Simulation summary

## amorphous SiO2 with a surface Si-CH3 density of 4.1 nm⁻², O atom (in O4Ru; bonded to Ru; one of 2 alike) of reacted RuO4 (turned into CH3O4Ru (with CH3 from the slab, on Si)), surface concentration Γ = 0.69 nm⁻²
HSE06 ΔSCF on r2SCAN+rVV10 geometries results
remark: its lab check passed, but had no case like this; one small patch, and a learned potential made the glass; other products may be lower; less sure, as electrons probably drifted into a level that the hole pulls down
O 1s BE (vs. E_vac of the adsorbate-free surface, one-point calibration to experiment): 537.13 eV
O 1s binding energy shift relative to the substrate peak: -0.14 eV

## bare α-Al2O3(0001), O atom (bonded to Mo, and to Al of the surface) of intact adsorbed MoOCl4, coverage 0.73 per nm²
PBEsol ΔSCF on r2SCAN+rVV10 geometries results
remark: its lab check passed, but had no case like this; partly dissociated, with a bond stretched by over 18%; a bond of the surface opens; less sure, as electrons probably drifted into a level that the hole pulls down
O 1s BE (vs. E_vac of the adsorbate-free surface, one-point calibration to experiment): 537.31 eV
O 1s binding energy shift relative to the substrate peak: 1.85 eV

## a-HfO2 functionalized with OH at 6.7 groups/nm², surface O atom (bonded to 2 Hf, and to Mo of the adsorbate; 1.7 Å below the adsorbate-free surface's top heavy atom) beside intact adsorbed MoOCl4, surface concentration Γ = 0.84 nm⁻²
r2SCAN ΔSCF on r2SCAN+rVV10 geometries results
remark: its lab check passed, but had no case like this; one small patch, and a learned potential made the glass; at best metastable, as a reacted form is lower; a bond of the surface opens
O 1s BE (vs. E_vac of the adsorbate-free surface, one-point calibration to experiment): 535.74 eV
O 1s binding energy shift relative to the substrate peak: 1.39 eV
ΔBE_initial(O 1s) vs. substrate peak: 1.82 eV
core-hole screening contribution to the O 1s BE shift relative to the substrate signal: -0.43 eV